r²SCAN+rVV10 run on Cs2RbOCl [Cmcm] finished: ⟨q_Bader⟩(Cs) = 0.77 e, ⟨q_Bader⟩(Rb) = 0.80 e, ⟨q_Bader⟩(O) = -1.48 e, ⟨q_Bader⟩(Cl) = -0.85 e
DFT (r2SCAN) run on Zn2Ga4Sn [C2/m] finished: ⟨q_Bader⟩(Zn) = 0.06 e, ⟨q_Bader⟩(Ga) = -0.09 e, ⟨q_Bader⟩(Sn) = 0.24 e
r²SCAN+rVV10 run on C18H18N2O2 [P-1] finished: ⟨q_Bader⟩(C) = 0.18 e, ⟨q_Bader⟩(H) = 0.11 e, ⟨q_Bader⟩(O) = -1.25 e, ⟨q_Bader⟩(N) = -1.32 e
r²SCAN+rVV10 run on CuMnSn2Te5 [Cmc2_1] finished: ⟨q_Bader⟩(Cu) = 0.20 e, ⟨q_Bader⟩(Mn) = 0.90 e, ⟨q_Bader⟩(Sn) = 0.69 e, ⟨q_Bader⟩(Te) = -0.50 e
DFT (r2SCAN) run on Hf4Zn3Ga [Pmm2] finished: ⟨q_Bader⟩(Hf) = 1.08 e, ⟨q_Bader⟩(Zn) = -1.05 e, ⟨q_Bader⟩(Ga) = -1.18 e
DFT (r2SCAN) run on Sr2Pd3In [P6_3/mmc] finished: ⟨q_Bader⟩(Sr) = 1.29 e, ⟨q_Bader⟩(Pd) = -0.87 e, ⟨q_Bader⟩(In) = 0.05 e
r²SCAN+rVV10 run on Tl3Pb2PaS6 [C2/m] finished: ⟨q_Bader⟩(Tl) = 0.61 e, ⟨q_Bader⟩(Pb) = 1.08 e, ⟨q_Bader⟩(Pa) = 2.30 e, ⟨q_Bader⟩(S) = -1.05 e
r²SCAN+rVV10 run on Hf3CBi2 [Immm] finished: ⟨q_Bader⟩(Hf) = 1.30 e, ⟨q_Bader⟩(C) = -2.28 e, ⟨q_Bader⟩(Bi) = -0.81 e
r²SCAN+rVV10 run on Ni5Ga2Te4 [P-3m1] finished: ⟨q_Bader⟩(Ni) = -0.14 e, ⟨q_Bader⟩(Ga) = 0.44 e, ⟨q_Bader⟩(Te) = -0.05 e
r²SCAN+rVV10 run on niobium(V) oxychloride [P4_2/mnm] finished: ⟨q_Bader⟩(Nb) = 2.62 e, ⟨q_Bader⟩(O) = -1.10 e, ⟨q_Bader⟩(Cl) = -0.51 e
DFT (r2SCAN) run on rhodium diselenide [Pnnm] finished: ⟨q_Bader⟩(Rh) = 0.25 e, ⟨q_Bader⟩(Se) = -0.13 e
DFT (r2SCAN) run on Y5Cu2In [I4/mcm] finished: ⟨q_Bader⟩(Y) = 1.32 e, ⟨q_Bader⟩(Cu) = -1.98 e, ⟨q_Bader⟩(In) = -2.50 e
DFT (r2SCAN) run on Ni2Pt [I4_1/amd] finished: ⟨q_Bader⟩(Ni) = 0.28 e, ⟨q_Bader⟩(Pt) = -0.57 e
DFT (r2SCAN) run on Y3Ga3Al [C2/m] finished: ⟨q_Bader⟩(Y) = 1.52 e, ⟨q_Bader⟩(Ga) = -1.68 e, ⟨q_Bader⟩(Al) = 0.48 e
r²SCAN+rVV10 run on actinium triiodide [P6_3/m] finished: ⟨q_Bader⟩(Ac) = 2.05 e, ⟨q_Bader⟩(I) = -0.68 e
DFT (r2SCAN) run on Hf2Nb3Ge4 [P21/c] finished: ⟨q_Bader⟩(Hf) = 1.45 e, ⟨q_Bader⟩(Nb) = 0.79 e, ⟨q_Bader⟩(Ge) = -1.32 e